Simulation summary

Crystal  System  Functional  Remark  Core-level Ru 3d5/2 binding energy (from the Fermi level, calibrated to one measured line) [eV]  Core-level Ru 3d5/2 binding-energy shift (relative to the substrate's own line) [eV]
bare Ru(0001)  surface Ru atom (bonded to 9 Ru, and to Br of the adsorbate; level with the adsorbate-free surface's top heavy atom; one of 3 alike) beside intact adsorbed SiBr4, coverage 0.99 per nm²  RPBE ΔSCF on r2SCAN+rVV10 geometries  its lab check passed, but had no case like this; at best metastable, as a reacted form is lower  279.70  -0.29